Calculated properties

| Formula | Symmetry | Method | Result |
|---|---|---|---|
| C12H7Cl3 | Cc | r2SCAN+rVV10 shifted to the HSE06 gap | refractive index at long wavelengths 1.87; electronic permittivity 3.49; refractive index at 589 nm 1.93; birefringence at long wavelengths 0.355; birefringence at 589 nm 0.407; Abbe number 19 |
| BaScO₂F | No. 123 | r²SCAN | mean Bader basin volume (Ba) 22.7 Å³; mean Bader basin volume (Sc) 8.2 Å³; mean Bader basin volume (O) 14.6 Å³; mean Bader basin volume (F) 12.0 Å³ |